| Compound | Space group | System | Theory | Remark | Average volume per atom [Å³/atom] |
|---|---|---|---|---|---|
| Cs₄AgI₃ | Cmmm | at 4 GPa | MACE-MPA-0 (machine-learned potential) | doubtful: it relaxed to a cell whose proportions differ from the given one's by over 8% | 44.3 |
| W₃NbRh₂ | Fmm2 | - | BEEF-vdW | - | 16.3 |
| ZrTiPd | P4/nmm | - | EAM (force field) | doubtful: it relaxed to a cell whose proportions differ from the given one's by over 8% | 19.0 |
| Pb₂Sn₂Se₃Te | Pmmm | - | MACE-MPA-0 (machine-learned potential) | - | 30.3 |
| NaLi₂BrI₂ | I4/mmm | at 3 GPa | PET-OMat-S (machine-learned potential) | - | 24.4 |
| NbVAu₂ | P4/mmm | - | r²SCAN | - | 16.3 |
| Zr3Nb2WN6 | P3m1 | - | r2SCAN+SOC | - | 11.2 |
| Tl3Cd2Cl7 | I4/mmm | - | HISS+SOC | - | 29.2 |